Computed values

Compound; Case; Theory; Remark; Smallest bond length d(C–H) [angstrom]; Largest bonded C–H distance [angstrom]; r(C-N) [angstrom]; Vertical offset Δz from the highest non-H atom of the pre-adsorption surface [angstrom]
F-terminated Si(100)-(2×1) (one F per dimer atom); "C atom (in C2H6N; bonded to 3 H and N; one of 2 alike) of reacted Ti(NMe2)4 (split into C6H18FN3Ti (with F from the slab, with no bond to the surface) and C2H6N (on Si)), adsorbate coverage of 0.85 per nm²"; r²SCAN+rVV10; other products may be lower; 1.08; 1.10; 1.46; 0.8